Compound & Space group & Functional & Result \\
\hline
La3Cu2GaO9 & P-3c1 & r2SCAN+U & theoretical density 7.19 g/cm3; E_hull (compound itself excluded from the hull) 27 meV atom⁻¹ \\
cubic K₆MgCl₈ & Fm3̄m & r2SCAN & theoretical density 1.90 g/cm3; E_hull (compound itself excluded from the hull) 14 meV atom⁻¹; cohesive energy 3.36 eV per atom \\